Calculated properties

NbTa [Pm-3m] by MACE-MPA-0 (machine-learned potential) => volume 18.3 Å³/atom
Al<sub>3</sub>P<sub>2</sub>Sb [P3m1] by hybrid DFT (HSE06) => computed smallest direct gap 1.467 eV